Computed values

formula & space group & system & method & remark & result \\
\hline
ZrSnPtSeS5 & Cm & - & rev-vdW-DF2 & - & hole effective mass (harmonic mean over directions) 0.712 mₑ; mixing energy relative to ZrSnPtS6 and ZrSnPtSe6 in the Cm structure 1.250 meV per atom \\
Br6Li2U & P-31c, no. 163 & nanosheet, layer count 1 & HSE06+D3(BJ) & not the ground state & hole effective mass (harmonic mean over directions) 2.804 mₑ; largest on-site spin moment 1.952 μB \\
Ga4AlN3P2 & C2 & - & PBEsol+D3 & - & hole effective mass (harmonic mean over directions) 0.337 mₑ \\
Br5ClK2S & I4mm, no. 107 & - & DFT-r2SCAN & doubtful & hole effective mass (harmonic mean over directions) 1.031 mₑ \\
CaCdMg2Se3Te & Immm, no. 71 & - & rMS-RPBEl & - & hole effective mass (harmonic mean over directions) 0.506 mₑ \\
Ca2SnTe3 & Immm, no. 71 & - & r²SCAN-L & doubtful & hole effective mass (harmonic mean over directions) 0.335 mₑ \\
Pb6S5Se & P-62m, no. 189 & - & DFT-HSE06 & - & hole effective mass (harmonic mean over directions) 0.083 mₑ \\
SrCuO6I & P312 & - & DFT-PBEsol & doubtful & hole effective mass (harmonic mean over directions) 3.802 mₑ \\
BaMg2Ti2O7 & Cmm2 & - & DFT-PBEsol & doubtful & hole effective mass (harmonic mean over directions) 1.508 mₑ \\
ordered Mo0.75W0.25O2F2 & Imm2, no. 44 & - & r²SCAN+rVV10 & doubtful & hole effective mass (harmonic mean over directions) 1.742 mₑ \\
Br4InOTa & C2, no. 5 & nanosheet, layer count 1 & rVV10 & doubtful & hole effective mass (harmonic mean over directions) 0.466 mₑ \\
Bi5SbSe3Te6 & Cm, no. 8 & - & SCAN+rVV10 & - & hole effective mass (harmonic mean over directions) 0.199 mₑ \\